First-principles data

PBEsol predicts that a (110)-oriented film of TiCoNiCu (about 8 Å thick, with Al for the outermost Cu) has a vacuum work function of 4.61 eV.
PBEsol gives Ba2ZrMnO6 (#225) (remark: not the ground state) a formation energy from the elements of -2.87 eV/atom.
HSE06 gives Ru2Ir2Co (#160) (remark: doubtful: it includes the strain energy of another functional's geometry) a formation energy from the elements of 0.04 eV/atom.
rev-vdW-DF2 gives Pd substituting for Hf (PdHf) in 1T-HfTe2 (1 in 9) (remark: doubtful: it includes the strain energy of another functional's geometry) a substitution energy of 2.41 eV.